DFT results

tetragonal ordered Sn0.1Ge0.3Si0.6 (I-4m2), -2% uniaxial strain along [110]
functional: LAK
theoretical smallest direct gap: 0.762 eV

triclinic H3F2 (P1), at 3 GPa
functional: HSE06+D3(BJ)
theoretical smallest direct gap: 10.73 eV

trigonal ZnBeSeTe (P3m1), at 1.5 GPa
functional: GLLB-SC
theoretical smallest direct gap: 2.207 eV

monoclinic PbCs2Br4 (C2/m)
functional: DD-RSH-CAM
theoretical smallest direct gap: 5.167 eV